Computed values

We ran PET-MAD-S 1.6 (machine-learned potential) on In_Al× in InGaAlAs3 (#156) (24-atom host supercell, chemical potentials taken from the elemental phases) and found that its defect formation enthalpy ΔHf is 0.49 eV.